Simulation summary

bare (-111) surface of monoclinic HfO<sub>2</sub>, reaction SiH4 → SiH3* + H* (dissociative adsorption), periodic cell with a 1.31 nm² cross section; RPBE//r2SCAN+rVV10 (remark: not checked against measurements); E<sub>ads</sub> before reaction (negative = bound): 0.31 eV; energy of reaction from isolated reactants to product: 0.27 eV; reaction energy from infinitely separated reactants to the product, best site found: 0.02 eV
clean silicon (111)-2×2 surface with adatoms, reaction Si3H8(g) → SiH(SiH3)2* + H* (dissociative adsorption; SiH(SiH3)2 goes to the Si adatom and H to the Si rest atom) at an adatom and the nearest rest atom (bare Si and bare Si), periodic cell with a 1.54 nm² cross section; r2SCAN+rVV10 (remark: not checked against measurements); E<sub>ads</sub> before reaction (negative = bound): -0.42 eV; energy of reaction from isolated reactants to product: -2.19 eV
amorphous AlOF (a-AlOF), ligand transfer F* + AlCl3 → Cl* + AlFCl2, which hands Cl to a top Al atom (originally bonded to 4 F and 2 O), lateral cell area of 1.39 nm²; ωB97M-V//r2SCAN+rVV10 (remark: not checked against measurements; one site of one small amorphous model; the starting site has a lower form); reactant adsorption energy before reaction (negative means binding): -1.78 eV; reaction energy from the separated reactants to the separated products: 0.05 eV; ΔE from separated reactants to adsorbed products, prior to desorption: -1.67 eV; desorption energy (E<sub>des</sub>) of the gas-phase product: 1.72 eV
NH<sub>2</sub>/NH-terminated β-Si<sub>3</sub>N<sub>4</sub>(0001) (6.0 and 6.0 nm⁻², respectively), reaction N-H* + [Cu(iPr-amd)]2 → N-Cu2(iPr-amd)* + HiPr-amd (first ligand exchange; iPr-amd = N,N'-diisopropylacetamidinato), periodic cell with a 1.50 nm² cross section; HSE06-D3(BJ)//r2SCAN+rVV10 (remark: not checked against measurements); E<sub>ads</sub> before reaction (negative = bound): -1.45 eV; reaction energy from separated reactants to separated products: 0.19 eV; overall reaction energy at the most favourable site found (isolated reactants → isolated products): -0.17 eV; reaction energy ΔE<sub>r</sub> before product desorption, referenced to the separated reactants: -0.82 eV; desorption energy E<sub>des</sub> of the gaseous product: 1.00 eV
fluorinated (111) surface of cubic bixbyite In<sub>2</sub>O<sub>3</sub>, 3.4 F atoms/nm², ligand transfer F* + Ga(NMe2)3 → NMe2* + GaF(NMe2)2, which hands NMe2 to a top In atom (originally bonded to 3 O and 3 F), lateral cell area of 1.78 nm²; rev-vdW-DF2//r2SCAN+rVV10 (remark: not checked against measurements; the reagent may bind far more strongly at the surface's O); reactant adsorption energy before reaction (negative means binding): -2.45 eV
ZrO<sub>2</sub>(-111) (monoclinic, fluorinated surface, 18.0 F/nm²), ligand transfer F* + Ga(CH3)3 → CH3* + GaF(CH3)2, which hands CH3 to a top Zr atom (originally bonded to 5 F and 3 O), lateral cell area of 1.33 nm²; rev-vdW-DF2//r2SCAN+rVV10 (remark: not checked against measurements; the starting site has a lower form; the surface is metastable, as it has a lower form); reactant adsorption energy before reaction (negative means binding): -0.41 eV; reaction energy from the separated reactants to the separated products: 0.94 eV; ΔE from separated reactants to adsorbed products, prior to desorption: -0.31 eV; desorption energy (E<sub>des</sub>) of the gas-phase product: 1.24 eV
α-cristobalite SiO<sub>2</sub>(101) surface with a single-silanol density of 4.9 nm⁻², reaction O-H* + Ni(iPr-amd)2 → O-Ni(iPr-amd)* + HiPr-amd (first ligand exchange; iPr-amd = N,N'-diisopropylacetamidinato), 1.63 nm² slab cell; HSE06-D3(BJ)//r2SCAN+rVV10 (remark: not checked against measurements); reactant adsorption energy (negative if bound): -1.37 eV; reaction energy from separated reactants to separated products: -0.46 eV; reaction energy from separated reactants to separated products, best site found: -0.71 eV
bare GaN (11-20) surface, reaction Zn(C2H5)2(g) → ZnC2H5* + C2H5* (dissociative adsorption; ZnC2H5 goes to the N atom and C2H5 to the Ga atom) at two bonded surface atoms (bare Ga and bare N), periodic cell with a 1.14 nm² cross section; r2SCAN+rVV10 (remark: not checked against measurements); E<sub>ads</sub> before reaction (negative = bound): -1.50 eV; energy of reaction from isolated reactants to product: -2.20 eV